r2SCAN+rVV10 gives the reaction [C2H3O2]* + MoO2Cl2 → Cl* + [C2H3O2]MoO2Cl at a full inhibitor layer of acetic acid (bound by AcOH + OH* → C2H3O2* + H2O; 3.4 per nm²) on amorphous SiO2 with 4.1 OH/nm² (supercell area of 1.45 nm²) (remark: an unconfirmed saddle; one patch of a glass that a learned potential made; the slab has a lower form) a Bader charge of the reacting Si atom at the transition state of 3.31 e, a Bader charge of the reacting O atom at the transition state of -1.32 e, a Bader charge of the reacting Mo atom at the transition state of 2.55 e and a Bader charge of the reacting Cl atom at the transition state of -0.58 e.